At the PBEsol level, the +1 charge state of defect configuration 462057 in 4H-SiC (3 H added, 1 Si removed) shows an energy from the start of -2.37 eV. At the r2SCAN+rVV10 level, Ac2BiI2 in R-3m shows a magnetic moment of 0.00 μB per atom.